Simulation summary

Formula, Case, Theory, Remark, "log10 k_fwd (s⁻¹ per site, unit coverages) at 200 °C", "log10 k_fwd (s⁻¹ per site, unit coverages) at 300 °C", "log10 k_fwd (s⁻¹ per site, unit coverages) at 400 °C"
reaction Rh(acac)(cod)* + O* → Rh(acac)* + cyclo[CH(O)CH2CH2CHCHCH2CH2CH]* on Rh(111) precovered with 5.1 O per nm², "1.57 nm² cell, acac: acetylacetonate, cod: 1,5-cyclooctadiene", harmonic transition-state theory on optB88-vdW//rev-vdW-DF2, "the same calculation in rev-vdW-DF2 missed its lab check on clean surfaces' barriers; the barrier may be far too high, as the path may not begin at the reactant's lowest pose; the path may rise further; only an estimate, as no saddle converged; may be too fast, as any rise to the separated fragments isn't counted", -18.5, -13.0, -9.2
reaction Ru(acac)2(CO)2* + O* → Ru(acac)(CO)2* + CH3C(O)2CHC(CH3)O* on Ru(10-15), acac: acetylacetonate, harmonic transition-state theory on rev-vdW-DF2, "this method missed its lab check on barriers; the barrier may be far too high, as the path may not begin at the reactant's lowest pose; DFT didn't follow the whole path", -3.7, -0.8, 1.3